At the MGGAC level, ScTaS4 (P2/m) shows a calculated E_gap of 0.57 eV.